Simulation summary

According to transition-state theory on rev-vdW-DF2//r2SCAN+rVV10, the reaction Ru(tmm)(CO)3 → Ru(tmm)(CO)2* + CO* (Ru(tmm)(CO)3 = tricarbonyl(trimethylenemethane)ruthenium) at a full inhibitor layer of trimethylamine (bound by NMe3 → C3H8N* + ½ H2; 3.2 per nm²), less one molecule per cell, on bare Ru(0001) slab (A = 1.57 nm², P = 10 Pa) (remark: not checked against measurements; from a constrained structure, not a true saddle; the inhibitors move aside, over an unknown barrier; the top may be a constrained point on the way into the layer; with estimated vibrations) has a log10 of the net rate per site in s⁻¹ at 150 °C, for this reaction in the absence of competing ones of -2.3, a log10 of the net rate per site in s⁻¹ at 250 °C, for this reaction in the absence of competing ones of -2.0 and a log10 of the net rate per site in s⁻¹ at 350 °C, for this reaction in the absence of competing ones of -1.8.

At the transition-state theory on optB88-vdW//r2SCAN+rVV10 level, the reaction O-H* + HfCp(OMe)3 → O-Hf(C5H5)(OMe)2* + MeOH (HfCp(OMe)3 = (cyclopentadienyl)trimethoxohafnium) on Cu2O(100) surface bearing 5.6 bridging OH groups per nm², representing the native oxide of copper (A = 1.43 nm², P = 10 Pa) (remark: r2SCAN+rVV10 missed its lab check on sticking probabilities) shows a log10 of the net rate per site in s⁻¹ at 150 °C, for this reaction in the absence of competing ones of 4.1, a log10 of the net rate per site in s⁻¹ at 250 °C, for this reaction in the absence of competing ones of 4.1, a log10 of the net rate per site in s⁻¹ at 350 °C, for this reaction in the absence of competing ones of 3.8 and a log10 of the net rate per site in s⁻¹ at 450 °C, for this reaction in the absence of competing ones of 2.9.

At the transition-state theory on r2SCAN+rVV10 level, the reaction MoCp2H2 → MoH(C5H5)2* + H* (MoCp2H2 = bis(cyclopentadienyl)dihydridomolybdenum) on OH-terminated amorphous Al2O3 (7.2 OH nm⁻²) (A = 1.11 nm², P = 10 Pa) (remark: this method missed its lab check on sticking probabilities; one patch of a glass that a learned potential made; the product can fall back, so it assumes a further step that takes 1 s; the slab has a lower form; with estimated vibrations) shows a log10 of the net rate per site in s⁻¹ at 150 °C, for this reaction in the absence of competing ones of -22.4, a log10 of the net rate per site in s⁻¹ at 250 °C, for this reaction in the absence of competing ones of -20.7, a log10 of the net rate per site in s⁻¹ at 350 °C, for this reaction in the absence of competing ones of -19.6 and a log10 of the net rate per site in s⁻¹ at 450 °C, for this reaction in the absence of competing ones of -18.8.

According to transition-state theory on HSE06-D3(BJ)//r2SCAN+rVV10, the reaction O-H* + HfCpCl3 → O-HfCl3* + CpH (HfCpCl3 = trichloro(cyclopentadienyl)hafnium) on amorphous SiO2 with 4.1 OH per nm² (1.45 nm² cell, gas at 10 Pa) (remark: r2SCAN+rVV10 missed its lab check on sticking probabilities; includes a surface proton's move; one patch of a glass that a learned potential made; the adsorbed and transition states count from slightly different forms of the surface; the reference surface relaxed to a lower form; the slab has a lower form; with estimated vibrations) has a log10 of the net rate per site in s⁻¹ at 150 °C, for this reaction in the absence of competing ones of -2.8, a log10 of the net rate per site in s⁻¹ at 250 °C, for this reaction in the absence of competing ones of -2.7, a log10 of the net rate per site in s⁻¹ at 350 °C, for this reaction in the absence of competing ones of -2.7 and a log10 of the net rate per site in s⁻¹ at 450 °C, for this reaction in the absence of competing ones of -2.6.

According to transition-state theory on rev-vdW-DF2//r2SCAN+rVV10, the reaction Ru(dmbd)(CO)2* + H2 → Ru(dmbd)(CO)2(H2) (which leaves the surface) on amorphous TiO2 (4.1 OH/nm²) after the reaction Ru(dmbd)(CO)3 → Ru(dmbd)(CO)2* + CO (A = 1.46 nm², P = 10 Pa) (remark: not checked against measurements; one patch of a glass that a learned potential made) has a log10 of the net rate per site in s⁻¹ at 150 °C, for this reaction in the absence of competing ones of -1.5, a log10 of the net rate per site in s⁻¹ at 250 °C, for this reaction in the absence of competing ones of -0.4, a log10 of the net rate per site in s⁻¹ at 350 °C, for this reaction in the absence of competing ones of 0.3 and a log10 of the net rate per site in s⁻¹ at 450 °C, for this reaction in the absence of competing ones of 0.9.

According to transition-state theory on optB88-vdW//r2SCAN+rVV10, the reaction HfCl4 → HfCl3* + Cl* at a full inhibitor layer of bis(dimethylamino)dimethylsilane (bound by SiMe2(NMe2)2 → SiC4H12N* + C2H6N*; 1.1 per nm²) on clean TiN(100) surface (A = 1.78 nm², P = 10 Pa) (remark: not checked against measurements; includes a rearrangement of the surface; its electronic state is in doubt; other bonds change too; the product can fall back, so it assumes a further step that takes 1 s; with estimated vibrations) has a log10 of the net rate per site in s⁻¹ at 150 °C, for this reaction in the absence of competing ones of -4.1, a log10 of the net rate per site in s⁻¹ at 250 °C, for this reaction in the absence of competing ones of -3.1 and a log10 of the net rate per site in s⁻¹ at 350 °C, for this reaction in the absence of competing ones of -2.4.

At the transition-state theory on r2SCAN+rVV10 level, the reaction Si(nPr)Cl3 → SiC3H7Cl2* + Cl* (Si(nPr)Cl3 = trichloro(propyl)silane) on bare Cu(111) (0.88 nm² cell, gas at 10 Pa) (remark: this method missed its lab check on sticking probabilities; with estimated vibrations) shows a log10 of the net rate per site in s⁻¹ at 150 °C, for this reaction in the absence of competing ones of -4.1, a log10 of the net rate per site in s⁻¹ at 250 °C, for this reaction in the absence of competing ones of -3.4, a log10 of the net rate per site in s⁻¹ at 350 °C, for this reaction in the absence of competing ones of -2.9 and a log10 of the net rate per site in s⁻¹ at 450 °C, for this reaction in the absence of competing ones of -2.9.

At the transition-state theory on rev-vdW-DF2//r2SCAN+rVV10 level, the reaction [C4H9O3P]H* + MoO2Cl2 → [C4H9O3P]MoO2Cl* + HCl at a full inhibitor layer of butylphosphonic acid (bound by BuPO3H2 + OH* → PC4H10O3* + H2O; 4.7 per nm²) on amorphous Ta2O5 with 4.7 OH per nm² (1.27 nm² cell, gas at 10 Pa) (remark: not checked against measurements; one patch of a glass that a learned potential made; the slab has a lower form; with estimated vibrations) shows a log10 of the net rate per site in s⁻¹ at 250 °C, for this reaction in the absence of competing ones of -8.9, a log10 of the net rate per site in s⁻¹ at 400 °C, for this reaction in the absence of competing ones of -7.0 and a log10 of the net rate per site in s⁻¹ at 550 °C, for this reaction in the absence of competing ones of -5.7.